Simulation summary

We ran HSE06 on Mn2AlGaGe2 in Imma (spins alternating (110) planes) (remark: doubtful: it includes the strain energy of another functional's geometry) and found that its energy relative to the ferromagnetic start is -71.22 meV per Mn atom.
When MnPt2Pd8 in C2/m (non-spin-polarized) is calculated with HSE06 (remark: doubtful: it includes the strain energy of another functional's geometry), the energy relative to the ferromagnetic start is 4421 meV per Mn atom.
When PbMn2F6 in P-31m (AFM, alternating (11-20) planes) is calculated with LAK (remark: doubtful: it includes the strain energy of another functional's geometry), the energy relative to the ferromagnetic start is 2.99 meV per Mn atom.
We ran HSE06 on Hf2MnPt9 in P4/mmm (AFM, alternating (100) planes) (remark: doubtful: it includes the strain energy of another functional's geometry) and found that its energy relative to the ferromagnetic start is 56.69 meV per Mn atom.
When MnNb2S4Se2 in P3m1 (no spin) is calculated with r²SCAN+rVV10 (remark: doubtful: it includes the strain energy of another functional's geometry), the energy relative to the ferromagnetic start is 1011 meV per Mn atom.
When MnF3 (manganese(III) fluoride) in Pm-3m (AFM, alternating (111) planes) is calculated with r2SCAN (remark: doubtful: it includes the strain energy of another functional's geometry), the energy relative to the ferromagnetic start is 556.0 meV per Mn atom.
We ran LDA on MnPt2Se6 in C2/m (non-spin-polarized) (remark: doubtful: it includes the strain energy of another functional's geometry) and found that its energy relative to the ferromagnetic start is 731.9 meV per Mn atom.
We ran vdW-DF-cx+SOC on HfMnGaC in P-6m2 (non-spin-polarized) (remark: doubtful: it includes the strain energy of another functional's geometry) and found that its energy relative to the ferromagnetic start is 80.56 meV per Mn atom.
We ran r2SCAN on Sc5MnPd4 in P4/mmm (non-spin-polarized) (remark: doubtful) and found that its energy relative to the ferromagnetic start is 786.7 meV per Mn atom.
We ran TM on Na2MnTeO6 in R3 (spins alternating (10-11) planes) (remark: doubtful: it includes the strain energy of another functional's geometry) and found that its energy relative to the ferromagnetic start is -0.36 meV per Mn atom.
When Cd4MnPd5 in P4/mmm (AFM, alternating (110) planes) is calculated with r2SCAN (remark: doubtful: it includes the strain energy of another functional's geometry), the energy relative to the ferromagnetic start is -37.51 meV per Mn atom.
When InMnGaCl6 in P312 (AFM, alternating (0001) planes) is calculated with r2SCAN (remark: doubtful: it includes the strain energy of another functional's geometry), the energy relative to the ferromagnetic start is 0.12 meV per Mn atom.
When BaLa2MnS5 in I4/mcm (AFM, alternating (101) planes) is calculated with SOGGA (remark: doubtful: it includes the strain energy of another functional's geometry), the energy relative to the ferromagnetic start is -63.79 meV per Mn atom.
We ran BEEF-vdW on Mn3Pd7 in C2/m (spins alternating (010) planes) (remark: doubtful: it includes the strain energy of another functional's geometry) and found that its energy relative to the ferromagnetic start is -47.94 meV per Mn atom.
We ran r²SCAN-L on MnPd8 in I4/mmm (no spin) (remark: doubtful: it includes the strain energy of another functional's geometry) and found that its energy relative to the ferromagnetic start is 2106 meV per Mn atom.
We ran TM on LaMn2Si2C in P4/mmm (non-spin-polarized) (remark: doubtful: it includes the strain energy of another functional's geometry) and found that its energy relative to the ferromagnetic start is 20.21 meV per Mn atom.